First-principles data

Crystal & System & Theory & Remark & Exit angle of the OH ejected from the front (from the normal) [degrees] \\
\hline
amorphous SiO$_2$ with a free OH surface concentration of 1.4 × 10¹⁴ cm⁻² & one impact of a neutral 5 eV F atom, incident along the normal, aimed at a point 0.1 Å from the highest Si atom, on a line that passes 1.28 Å from O at the top and 1.96 Å from H 0.1 Å above the top, slab at 0 K & r2SCAN molecular dynamics & not checked against measurements; one trajectory, not a mean; a learned potential made the glass & 27 \\